First-principles data

tetragonal CoNi2Pt9 [P4/mmm, tetragonal] | r²SCAN | electric field gradient (EFG) Vzz at cobalt nuclei: -1.17 ×10²¹ V/m² | asymmetry parameter η of the Co EFG tensor: 0.00 | magnitude of the Co quadrupole coupling constant: 11.9 MHz | frequency of the uppermost Co NQR line: 2.55 MHz
hexagonal GeMgSc [P-62m, hexagonal] | r²SCAN | unscreened free-electron (Drude) plasma energy: 1.64 eV | lowest unscreened intraband plasma energy over electric-field directions: 1.49 eV | energy of the lowest-lying plasmon: 14.82 eV | αs (opaque sample): 52 % | T_lum (film thickness 10 nm): 19 % | hyperbolic window width: 0.00 eV
trigonal CHf3NSn [P-3m1, trigonal] | r²SCAN | number of 5d electrons per hafnium atom in filled states: 2.8 | mean energy of the filled hafnium 5d states measured from the Fermi level: -3.56 eV | number of 5s electrons per tin atom in filled states: 1.4 | mean energy of the filled tin 5s states measured from the Fermi level: -8.07 eV | number of 5p electrons per tin atom in filled states: 2.7 | mean energy of the filled tin 5p states measured from the Fermi level: -3.72 eV
monoclinic Ag5AuMg4 [C2/m, monoclinic] | r²SCAN | L*: 89 | a*: 0.00 | b*: -3 | C* value in CIELAB color space: 3
Hf2Zr3TiN6 [C2/m] | r²SCAN | volume-normalized absorption cross section of a small nanosphere in water (400–700 nm): 60 μm²/μm³ | volume-normalized absorption cross section of a small nanosphere in water (700–1350 nm): 1.2 μm²/μm³
SrBi(CO3)2 [C2/c] | r²SCAN | density of states at the Fermi level with spin-orbit coupling: 0.02 per eV per atom
trigonal F2O6P2Te [P-3, trigonal] | r²SCAN+rVV10 | ∂Eg/∂p: 31.6 meV/GPa | calculated hydrostatic deformation potential of the gap (dE_g/dlnV): -0.77 eV | calculated change in the smallest direct energy gap per unit volumetric strain: -0.77 eV | bulk modulus B: 24.2 GPa
tetragonal GeSe4Tl2Zn [I-42m, tetragonal] | r²SCAN+rVV10 | average Bader charge of Tl: 0.57 e | average Bader charge of Zn: 0.82 e | average Bader charge of Ge: 1.02 e | average Bader charge of Se: -0.75 e